reaction H₃PO₃(g) + e⁻ → HOPHO₂⁻(g) + H(g), parent molecule: phosphonic acid; CCSD(T)//ωB97X-D3(BJ) (remark: not checked against measurements); thermodynamic threshold (T = 0 K): 0.63 eV
gas-phase electron-impact dissociative ionization SnHCl₂ + e⁻ → H⁺ + SnCl₂ + 2e⁻; PBE0-D3(BJ)//ωB97X-D3(BJ) (remark: not checked against measurements); thermodynamic threshold (T = 0 K): 14.66 eV
reaction SO₂I₂(g) + e⁻ → SOI₂⁻(g) + O(g); CCSD(T)//ωB97X-D3(BJ) (remark: not checked against measurements); thermodynamic threshold (T = 0 K): 1.20 eV
gas-phase ion-pair formation e⁻ + Mg(NH2)(OiPr) → Mg(NH2)⁻ + OiPr⁺ (rearranged) + e⁻; PBE0-D3(BJ)//ωB97X-D3(BJ) (remark: not checked against measurements); thermodynamic threshold (T = 0 K): 8.54 eV
gas-phase electron-impact dissociative ionization CF₂ClI + e⁻ → I⁺ + CF₂Cl + 2e⁻; ωB97M-V//ωB97X-D3(BJ); thermodynamic threshold (T = 0 K): 12.37 eV
the gas-phase ion-pair formation e⁻ + GeCl3(OCH2CF3) → GeCl3⁻ + OCH2CF3⁺ (rearranged) + e⁻; ωB97M-V//ωB97X-D3(BJ) (remark: not checked against measurements); thermodynamic threshold (T = 0 K): 7.52 eV
BiF₂ + F⁻ channel of DEA to gaseous BiF₃; PBE0-D3(BJ)//ωB97X-D3(BJ) (remark: not checked against measurements); thermodynamic threshold (T = 0 K): 1.08 eV
gas-phase ion-pair formation e⁻ + TaCl(OEt) → TaCl⁻ + OEt⁺ (rearranged) + e⁻; r2SCAN-D4//ωB97X-D3(BJ) (remark: not checked against measurements; a ground state's spin is unsure); thermodynamic threshold (T = 0 K): 10.73 eV
RuFCl + Cl⁻ channel of DEA to gaseous RuFCl₂; ωB97M-V//ωB97X-D3(BJ) (remark: not checked against measurements); thermodynamic threshold (T = 0 K): -1.24 eV
the gas-phase dissociative electron attachment e⁻ + C2HF5 → CF3⁻ + CHF2, parent molecule: pentafluoroethane; PBE0-D3(BJ)//ωB97X-D3(BJ) (remark: not checked against measurements); thermodynamic threshold (T = 0 K): 2.35 eV
gas-phase electron-impact dissociative ionization e + SiFI₃ → SiI₃⁺ + F + 2e; r2SCAN-D4//ωB97X-D3(BJ) (remark: not checked against measurements); thermodynamic threshold (T = 0 K): 13.28 eV
gas-phase electron-impact dissociative ionization e + HCS → CS⁺ + H + 2e; B2GP-PLYP-D3(BJ)//ωB97X-D3(BJ) (remark: not checked against measurements; spin-contaminated); thermodynamic threshold (T = 0 K): 13.60 eV